1. orthorhombic Bi$_{2}$CsCl$_{7}$ in Cmmm, No. 65: r2SCAN+rVV10 mean Bader charge on cesium atoms 0.90 e, mean Bader charge on bismuth atoms 1.80 e, mean Bader charge on chlorine atoms -0.64 e
2. orthorhombic ZnCuNi in Imm2, No. 44: r2SCAN absolute value of eQV_zz/h at the copper nucleus 1.73 MHz, position of the highest-frequency peak in the copper NQR spectrum 0.919 MHz, principal EFG component V$_{zz}$ at the Zn site 2.36 ×10²¹ V/m², asymmetry parameter of the electric field gradient at Zn 0.05, absolute value of eQV_zz/h at the zinc nucleus 6.95 MHz, position of the highest-frequency peak in the zinc NQR spectrum 2.08 MHz
3. orthorhombic Al$_{4}$Ga$_{2}$Ba in Cmmm, No. 65: r2SCAN Ba 5d partial density of states at the Fermi level per eV per Ba atom 0.38, Ga 4s partial density of states at the Fermi level per eV per Ga atom 0.047, Ga 4p partial density of states at the Fermi level per eV per Ga atom 0.22, Al 3p partial density of states at the Fermi level per eV per Al atom 0.20
4. C4H7N7O4 in P-1: r2SCAN+rVV10 formation enthalpy -0.12 eV atom⁻¹
5. WO3 in Pm: r2SCAN shifted to the HSE06 gap E$_{onset}$ (direct absorption, α = 1/μm) 4.10 eV, calculated onset energy in excess of the band gap E$_{g}$ 0.06 eV, E$_{onset}$ (direct absorption, α = 10/μm) 4.38 eV, direct absorption coefficient at 589 nm 0.00 per μm, ideal PCE at 0.5 μm absorber thickness (direct transitions only) 0.0 %
6. Ba2Pt6GaB in R-3m: r2SCAN ⟨V$_{Bader}$⟩(Ba) 23.0 Å3, ⟨V$_{Bader}$⟩(Pt) 21.4 Å3, ⟨V$_{Bader}$⟩(Ga) 13.8 Å3, ⟨V$_{Bader}$⟩(B) 6.2 Å3
7. cubic Ni$_{2}$AgS$_{4}$ in Fd$\bar{3}$m, No. 227: r2SCAN Ag 4d partial density of states at the Fermi level per eV per Ag atom 0.11, Ni 3d partial density of states at the Fermi level per eV per Ni atom 0.41, S 3p partial density of states at the Fermi level per eV per S atom 0.39
8. orthorhombic Ga$_{3}$AgBa$_{2}$ in Fmmm, No. 69: r2SCAN volume-normalised absorption cross-section of a small spherical particle in water over 400–700 nm 25 μm²/μm³, volume-normalised absorption cross-section of a small spherical particle in water over 700–1350 nm 6.1 μm²/μm³
9. DyHg in Pm-3m: r2SCAN volume-normalised absorption cross-section of a small spherical particle in water over 400–700 nm 16 μm²/μm³, volume-normalised absorption cross-section of a small spherical particle in water over 700–1350 nm 7.3 μm²/μm³
10. NdMgCu4 in F-43m: r2SCAN elastic stiffness constant C$_{11}$ 138 GPa, elastic stiffness constant C$_{12}$ 73.8 GPa, elastic stiffness constant C$_{44}$ 47.4 GPa
11. orthorhombic ScGe$_{3}$ in Cmcm, No. 63: r2SCAN Sc 3d partial density of states at the Fermi level per eV per Sc atom 0.46, Ge 4s partial density of states at the Fermi level per eV per Ge atom 0.024, Ge 4p partial density of states at the Fermi level per eV per Ge atom 0.23
12. orthorhombic NiFeO$_{5}$P in Pnma, No. 62: r2SCAN+U ⟨μ$_{spin}$(Ni)⟩ including induced moments 2 μB, ⟨μ$_{spin}$(Fe)⟩ including induced moments 5 μB